Computed values

We ran HSE06 on MgHfSiO5 (space group Cc) (at 8 GPa) and found that its calculated Eg^dir is 6.308 eV.

When HfZrRh2Sb2 (space group R3m) is calculated with evGW0@r2SCAN, the calculated Eg^dir is 2.017 eV.

We ran r2SCAN on In2Al2N3As (space group Pm) (-2% biaxial strain in the (001) plane) and found that its cell volume per atom is 15.0 A^3/atom.

We ran r2SCAN on Ga2B2N3As (space group Cm) and found that its hole effective mass mh* harmonically averaged over directions is 0.362 m_0.

We ran HSE06+BSE on K2BaMo2O8 (space group R-3m) (+1% uniaxial strain along [1-100]) and found that its binding energy Eb of the lowest-energy direct exciton is 2.630 eV, its lowest optically allowed excitonic transition energy is 3.718 eV and its n_BSE(589 nm) is 1.841.

We ran PBEsol on BaMn2Bi2 (space group I4/mmm) (at 0.5 GPa) and found that its lowest ω_opt(Γ) (< 0 if imaginary) is 45.62 cm-1.

We ran revPBE0+SOC on wolframite-type ScTaO4 (space group P2/c) and found that its calculated E_gap is 6.63 eV.

When Ta4Nb4NiPd3 (space group I4mm) is calculated with r2SCAN, the heat of formation is -0.22 eV per atom.

When Pd3Pt (space group I4/mmm) (on the lattice of Rh3Pt) is calculated with HSE06, the electronic DOS in a window of about ±0.2 eV centered on the Fermi energy is 1.325 states/eV per atom and the average electron speed at the Fermi level is 3.605 10⁵ m/s.

We ran optB88-vdW on Mg2SSe (space group R-3m) (+1% biaxial strain in the (0001) plane) and found that its cell volume per atom is 19.9 A^3/atom.

When barium aluminate (space group Ama2) (-1% biaxial strain in the (001) plane) is calculated with SCAN+rVV10, the strain energy per atom is 2.049 meV per atom and the average in-plane normal stress (+ tensile, − compressive) is -2.097 GPa.

When trirutile zinc tantalate (+1.5% uniaxial strain along [001]) is calculated with r2SCAN, the average transverse strain is -0.526 %.

We ran PBEsol on Ca2HfZrSbP3 (space group Pm) (+1% biaxial strain in the (001) plane, other dimensions held) and found that its electronic DOS in a window of about ±0.2 eV centered on the Fermi energy is 0.193 states/eV per atom, its strain energy per atom is 2.377 meV per atom and its average in-plane normal stress (+ tensile, − compressive) is 1.719 GPa.

We ran r2SCAN on MnNi3Ga2 (space group P-3m1) (-1.5% biaxial strain in the (0001) plane) and found that its cell volume per atom is 11.8 A^3/atom.

When Hf3V2In (space group Cmmm) is calculated with r2SCAN, the calculated E_gap is 0.00 eV.

We ran PET-OMAD-S (machine-learned potential) on La2RuP (space group Amm2) (remark: doubtful: it relaxed to a cell whose proportions differ from the given one's by over 8%) and found that its bulk modulus B0 is 65 GPa.